Simulation summary

## gallium zinc oxide (amorphous, 1 Ga per 1 Zn), Zn atom (bonded to 4 O at 1.96 to 2.01 Å), sample 7, generated by quenching, no defect introduced
r²SCAN results
remark: such values missed their lab check; a learned potential made the glass
⁶⁷Zn quadrupole coupling constant (C_Q): -7.6 MHz
asymmetry parameter η of the electric field gradient tensor: 0.65

## indium zinc oxide (amorphous, 1 In per 3 Zn), Zn atom (neighbours O at 1.91, 1.99 and 2.07 Å; H at 1.62 Å; nearest metal Zn at 2.74 Å; 1.62 Å from the defect) at interstitial H (charge -1; as H on metal; nearest metals Zn at 1.6 Å, Zn at 1.7 Å, Zn at 2.0 Å, Zn at 2.6 Å and Zn at 3.4 Å)
HSE06 on r²SCAN geometries results
remark: such values missed their lab check; a learned potential made the glass; usually not the lowest form at this charge; the sign means little, as η is near 1
⁶⁷Zn quadrupole coupling constant (C_Q): -19.7 MHz
asymmetry parameter η of the electric field gradient tensor: 0.99